Calculated properties

1. decomposition of chemisorbed or physisorbed AlF<sub>2</sub> to surface-bound AlF and F on Al/Ru-terminated RuAl(110): rev-vdW-DF2 (remark: this method puts whole depositions too far uphill) reaction energy with each species adsorbed separately 0.42 eV
2. reaction MoH2Cp2* → MoH2(Cp)* + (Cp)* on Mo(321) precovered with 1.8 (Cp) per nm², simulation cell of 1.67 nm² in the surface plane: optB88-vdW//rev-vdW-DF2 (remark: the same calculation in rev-vdW-DF2 missed its lab check on clean surfaces' barriers; the barrier may be far too high, as the path may not begin at the reactant's lowest pose) transition-state destabilization relative to the clean surface, both energies referenced to the gas (positive = less stable) 1.65 eV
3. gas-phase ligand-exchange reaction GeCl(CH<sub>3</sub>)<sub>3</sub> + Al(CH<sub>3</sub>)<sub>3</sub> → Ge(CH<sub>3</sub>)<sub>4</sub> + Al(CH<sub>3</sub>)<sub>2</sub>Cl: ωB97X-D3(BJ) interatomic distance R(Ge-C) of the newly created bond in the first product 1.95 Å, Ge–C Mayer bond order in the first product (new bond) 1.05, Ge Hirshfeld charge (first product) 0.40 e, length of the newly formed Al–Cl bond in the second product 2.11 Å, Al-Cl Mayer BO (bond formed, product 2) 1.14, net charge on Al in the second product from Hirshfeld population analysis 0.58 e
4. *SiH<sub>4</sub> + *F → *SiH<sub>3</sub> + *HF on tetragonal MoSi<sub>2</sub>(112), Si-terminated, with 16.9 F/nm² preadsorbed, simulation cell of 1.24 nm² in the surface plane: harmonic transition-state theory on RPBE//rev-vdW-DF2 (remark: the surface itself rearranges; the layer has a lower arrangement that the search missed; the layer rearranges into a lower form than its reference; may include a further rebuilding of the surface; the barrier may be too low, as DFT didn't follow the whole path) common logarithm of the rate constant of the forward reaction in s⁻¹ per site, at 200 °C and unit coverages -14.4, common logarithm of the rate constant of the forward reaction in s⁻¹ per site, at 300 °C and unit coverages -9.6, common logarithm of the rate constant of the forward reaction in s⁻¹ per site, at 400 °C and unit coverages -6.3
5. a Ga dangling bond (backed by three As) with added H near the interface of Al2O3 on In0.5Ga0.5As(110), 1.1 Å into the In0.5Ga0.5As from interface 1, the upper (110) face of In0.5Ga0.5As against Al2O3: hybrid DFT (HSE06) (remark: one site in one model; a lower structure may be missing; not checked against measurements) energy of reaction for passivation, with the atomic chemical potential fixed by H<sub>2</sub> molecules and E<sub>F</sub> at the centre of the In<sub>0.5</sub>Ga<sub>0.5</sub>As band gap (negative if energy is released) 0.10 eV
6. solid Yb(C11H21Si2)3 (C11H21Si2 has SMILES C[Si](C)(C)c1cc[c-]([Si](C)(C)C)c1), molecular crystal, space group P21/c, 4 formula units per primitive cell: rev-vdW-DF2 (remark: this method missed its lab check on differences between like compounds; this functional's sublimation energies depend on the pseudopotentials) static sublimation energy without vibrational contributions 182.6 kJ/mol, sublimation enthalpy at 298 K, estimated as the static lattice energy magnitude minus 2RT 177.6 kJ/mol, ΔE (crystal → unrelaxed gas-phase molecules) 192.8 kJ/mol, conformational energy change from the in-crystal to the relaxed gas-phase geometry -10.2 kJ/mol
7. hydroxylated rutile SnO2(110), with 4.7 terminal OH and 4.7 bridging OH per nm², ordered monolayer of the aminosilane C12H29NSi (O-H* + R-SiMe2(NMe2) → O-SiMe2R* + HNMe2, R = octyl): rev-vdW-DF2 (remark: not checked against measurements; sensitive to the slab's thickness; a small difference, which magnifies errors) reaction energy ΔE<sub>r</sub> per molecule inserted into the monolayer (from 2.33 to 3.11 molecules/nm², negative if downhill) 0.8 eV
8. amorphous Ga-Zn mixed oxide with a molar Ga-to-Zn ratio of 1:2, O atom (bonded to 2 Ga and 2 Zn; 2.80 Å from the defect) at interstitial H (charge -1; as H on metal; nearest metals Zn at 1.7 Å, Ga at 1.7 Å, Zn at 2.7 Å, Zn at 3.0 Å and Zn at 3.1 Å): DFT (r2SCAN) (remark: not checked against measurements; a learned potential made the glass; usually not the lowest form at this charge; without the cell's charged background, about 0.2 eV higher per unit of positive charge; with the core hole its sign may differ) ΔE<sub>B</sub>(O 1s, initial state) with respect to the pristine-film O average 0.44 eV, initial-state contribution to the O 1s binding energy shift, referenced to the same atom with no defect present 0.37 eV
9. second intermediate in the cleavage of the Si–Ge bond of the SiGe cluster model Si(GeH<sub>3</sub>)(OH)F-GeH<sub>3</sub> by HF<sub>2</sub>⁻ in aqueous solution, 3 further explicit waters, etchant at 1 mol/L, associative path; at this point: with the bond broken and a new group on the center: B3LYP-D4/C-PCM distance between the central Si and the leaving Ge 4.164 Å
10. reaction SiH3N(CH3)2* → N(CH3)2* + SiH3* on Si-terminated IrSi(011) (axes b < a < c) precovered with 19.1 Ir per nm², simulation cell of 1.57 nm² in the surface plane: harmonic transition-state theory on optB88-vdW//rev-vdW-DF2 (remark: the same calculation in rev-vdW-DF2 missed its lab check on clean surfaces' barriers; only an estimate, as no saddle converged; may be too fast, as any rise to the separated fragments isn't counted; a reactant or product has no intact minimum; further bonds break past the saddle) log10 of the probability of reaction per surface impingement from the gas at 300 °C 0.0
11. Er-doped antipolar orthorhombic Pbca Hf<sub>0.5</sub>Zr<sub>0.5</sub>O<sub>2</sub> with 6.25% Er on the cation sites and 1.56% charge-compensating O vacancies on the O sites, epitaxially strained to the (001) plane of the polar phase at 0% biaxial strain, in its own lowest-energy orientation, single Hf<sub>15</sub>Zr<sub>15</sub>Er<sub>2</sub>O<sub>63</sub> SQS: r²SCAN+rVV10 effective CN of Er 6.4, d<sub>mean</sub>(Er), bond length 2.250 Å, effective CN of Hf 6.8, d<sub>mean</sub>(Hf), bond length 2.136 Å, effective CN of Zr 6.7, d<sub>mean</sub>(Zr), bond length 2.149 Å
12. amorphous In-Zn mixed oxide with a molar In-to-Zn ratio of 2:1, O atom (bonded to 4 In; 3.56 Å from the defect) at interstitial H (charge +1; as a hydroxyl; nearest metals Zn at 2.4 Å, Zn at 2.5 Å, In at 2.6 Å, Zn at 2.6 Å and Zn at 3.0 Å): DFT (r2SCAN) (remark: not checked against measurements; a learned potential made the glass; without the cell's charged background, about 0.2 eV higher per unit of positive charge; with the core hole its sign may differ) ΔE<sub>B</sub>(O 1s, initial state) with respect to the pristine-film O average 0.11 eV, initial-state contribution to the O 1s binding energy shift, referenced to the same atom with no defect present -0.05 eV
13. a-InGaZnO (In:Ga:Zn = 4:1:1), O atom (bonded to 3 In at 2.08 to 2.33 Å), quenched sample no. 7, free of defects: LAK on r²SCAN geometries (remark: such values missed their lab check; a learned potential made the glass) ¹⁷O quadrupolar coupling constant C_Q -2.20 MHz
14. w-AlN, S<sub>N</sub>–Sc<sub>Al</sub> pair, charge 0, spin 1/2, about Cs symmetry, nucleus: Al with 4 N at 1.84 to 1.91 Å, 3.1 Å from the atom with the most spin, mean of 2 alike: PBEsol on HSE06 geometries atomic spin population (Voronoi partitioning) 0.037 electrons
15. ZnInGaO<sub>4</sub> in R3m, Pt<sub>Ga</sub>, modeled as ordered, uncharged defects at 1E20/cm³, 1 unpaired e⁻ each: PBEsol (partly with r²SCAN force constants) + T-matrix and Boltzmann transport (remark: the same calculation in r2SCAN missed its lab check; leaves out scattering by the defect's spin or reorientation; the real, disordered material conducts heat much less well) in-plane (⊥ c) lattice thermal conductivity at 300 K 16.0 W/mK, κ<sub>L</sub> ∥ c at 300 K 12.1 W/mK
16. rutile TiO<sub>2</sub>, Ga<sub>Ti</sub>–V<sub>O</sub> pair, charge 0, spin 1/2, about C1 symmetry, nucleus: Ti with 6 O at 2.00 to 2.02 Å, with the most spin: r²SCAN on HSE06 geometries (remark: not checked against measurements; the defect's images may have set the spin's place) ⁴⁷Ti QCC 20.2 MHz
17. diamond cubic Si in Fd-3m, Ga<sub>Si</sub>–Mn<sub>i</sub> pair, charge 0, spin 2, about Cs symmetry, nucleus: Si with 4 Si at 2.34 to 2.43 Å and 1 Mn at 2.45 Å, 2.45 Å from the atom with the most spin: hybrid DFT (HSE06) atomic spin population (Voronoi partitioning) 0.024 electrons, atomic s spin population ρ<sub>s</sub> (PAW sphere) -0.007 electrons, p-orbital spin population in the atom's PAW sphere 0.009 electrons
18. gaseous RhMe3, name: trimethylrhodium: binary-encounter-Bethe (BEB) theory on G0W0 levels//ωB97X-D3(BJ) (remark: not checked against measurements) total cross section for ionization by electron impact at 70 eV 18.1 Å², total cross section for ionization by electron impact at 100 eV 17.5 Å², total cross section for ionization by electron impact at 200 eV 13.8 Å², total cross section for ionization by electron impact at 500 eV 8.11 Å², total cross section for ionization by electron impact at 1000 eV 4.92 Å²
19. NiAl in Pm-3m, chromium diffusion via vacancies, Ni-site substitutional–vacancy pair, vacancy also on the Ni site: PBEsol on r²SCAN geometries (remark: not checked against measurements; an upper bound; activation energies built on it missed their lab check) migration barrier in all three dimensions 2.73 eV, maximum saddle-point energy of the dopant-moving jumps, with the lowest dopant–vacancy pair as zero 2.35 eV
20. W in Pm-3n, Ni migration by the interstitial mechanism: PBEsol on r²SCAN geometries (remark: not checked against measurements) dissolution energy of Ni at the rate-limiting saddle point (reference: bulk nickel) 5.28 eV
21. YCoGe<sub>2</sub> in Cmcm: DFT (r2SCAN) (remark: not checked against measurements) Ge s contribution to the projected density of states at the Fermi level 3 %, Ge p contribution to the projected density of states at the Fermi level 23 %, Ge d contribution to the projected density of states at the Fermi level 1 %
22. AlH(CH<sub>3</sub>)<sub>2</sub>* → AlH(CH<sub>3</sub>)* + CH<sub>3</sub>* over RhAl(110) terminated by Al and Rh, Cl precoverage 5.9 nm⁻², simulation cell of 1.01 nm² in the surface plane: harmonic transition-state theory on RPBE//rev-vdW-DF2 (remark: a bond is so stretched that an adsorbate may be little more than its pieces; the layer rearranges into a higher form than its reference, and a lower one may exist; it may split as it lands; no saddle, and the path may rise further) log10 of the forward rate constant in s⁻¹ at 200 °C 8.2, log10 of the forward rate constant in s⁻¹ at 300 °C 9.0, log10 of the forward rate constant in s⁻¹ at 400 °C 9.5
23. alpha-Al<sub>2</sub>O<sub>3</sub> in R-3c, vanadium at the aluminum position, net magnetization 0 μB (q = +2), 1 μB (q = +1): HISS (remark: this method missed its lab check) (+1/+2) charge transition level above the VBM 1.42 eV, (+1/+2) charge transition level below the CBM 8.03 eV
24. amorphous Al<sub>2</sub>O<sub>3</sub> film on amorphous In<sub>3</sub>GaZn<sub>2</sub>O<sub>8</sub>, O atom (bonded to 2 Al at 1.82 to 1.91 Å, 1 In at 2.16 Å and 1 Zn at 2.18 Å; 2.5 Å from the defect's centre; 0.6 Å into the amorphous Al2O3 from the interface) at an O vacancy (charge +2; 0.4 Å into the amorphous Al2O3 from the interface) in a stack: r²SCAN ΔSCF on HSE06 geometries (remark: atoms' shifts narrowly missed their lab check; one small model of the interface; includes a wider rearrangement of the stack) O 1s chemical shift relative to the same atom in the absence of the defect 0.48 eV
25. a single Sn adatom at a B step (with a triangular microfacet) of Hf(0001): RPBE (remark: the same calculation in r2SCAN+rVV10 missed its lab check on metal adatoms; the program warned about an electronic state) ΔE<sub>ads</sub> at the bottom of the step, from the free atom (negative for exothermic adsorption) -4.252 eV
26. reaction Hf(N(CH3)2)Cp(NH)* + H* → HfCp(NH)* + HN(CH3)2* on Hf/N-terminated HfN(100): rev-vdW-DF2 Hf-N bond length in the transition state (breaking bond) 3.43 Å, r(N···H) of the newly forming bond in the transition structure 1.39 Å, modulus of the imaginary harmonic frequency of the transition structure on a rigid slab 1090 cm-1, net adsorbate charge at the transition state from Bader analysis -0.88 e, ZPE correction to E<sub>a</sub>,fwd -0.08 eV
27. zinc-blende InP in F-43m, Mg on In's site next to P on In's site, charge +1, atom: P with 4 P at 2.21 to 2.25 Å, part of the defect: r²SCAN ΔSCF (remark: such values missed their lab check, which had only other elements; one k-point can split like atoms by about 0.3 eV) P 2p core-level shift (CLS) referenced to the ideal bulk crystal 3.54 eV, initial-state contribution to the P 2p core-level shift relative to the perfect crystal 3.36 eV, final-state relaxation contribution to the P 2p BE shift from the perfect-lattice value 0.18 eV
28. gas-phase ligand-exchange reaction Ta(CH<sub>3</sub>)<sub>3</sub>I<sub>2</sub> + Al(CH<sub>3</sub>)<sub>3</sub> → Ta(CH<sub>3</sub>)<sub>4</sub>I + Al(CH<sub>3</sub>)<sub>2</sub>I: ωB97M-V//ωB97X-D3(BJ) (remark: not checked against measurements; the saddle lies below the separated products; a lower saddle may exist) activation enthalpy at 298 K relative to the separated reactants on the singlet surface -16.8 kJ/mol
29. niobium substituting for a single nickel atom 4.4 Å beneath the nickel-terminated (100) surface of delta-Ni<sub>2</sub>Si, shortest axis b, longest axis c: RPBE on rescaled rev-vdW-DF2 geometries (remark: the same calculation in rev-vdW-DF2 missed its lab check on pure metals; the clean slab may be magnetic) E<sub>sub</sub> (Nb from Nb(s), Ni to FM Ni(s)) 0.75 eV
30. amorphous SiO2 with 4.1 F per nm², etch step (*O)2SiF2 + Cl(g) → (*O)SiClF2 + *O• (Cl• breaking the Si-O back bond, from the Si side), at a site where one Si atom starts bonded to F at 1.56, F at 1.58, O at 1.60, O at 1.61 Å, 1.45 nm² cell: transition-state theory on r²SCAN+rVV10 (remark: this method missed its lab check on barriers; a lower path may exist; one patch of a glass that a learned potential made; one site of one small amorphous model; semilocal DFT tends to lower or remove radicals' barriers; the surface is metastable, as it has a lower form; without the halogen atom's spin-orbit coupling) log10 of the rate per empty site in s⁻¹ for gas-phase reactant at 1 Torr crossing the barrier at 25 °C -18.8, log10 of the rate per empty site in s⁻¹ for gas-phase reactant at 1 Torr crossing the barrier at 250 °C -8.8, log10 of the rate per empty site in s⁻¹ for gas-phase reactant at 1 Torr crossing the barrier at 600 °C -3.4
31. Re/1T-PtS<sub>2</sub> monolayer with one upper-face S monovacancy (one Re atom, no substrate): r²SCAN+rVV10 (remark: this method missed its lab check; a lower state that displaces an atom of the sheet isn't counted; a site away from the opening is lower) binding strength at the deepest site, measured from the isolated atom (positive if bound) 5.16 eV, most favourable site energy per Re atom relative to bulk Re 2.80 eV
32. SiCl<sub>2</sub>I<sub>2</sub> adsorbed on the Si-terminated Mo<sub>5</sub>Si<sub>3</sub>(110) surface: RPBE//rev-vdW-DF2 (remark: the same calculation in rev-vdW-DF2 missed its lab check) adsorption energy, with more negative values meaning stronger binding 0.39 eV, energy of formation from HCl(g), SiH<sub>4</sub>(g), HI(g) and H<sub>2</sub>(g) -2.11 eV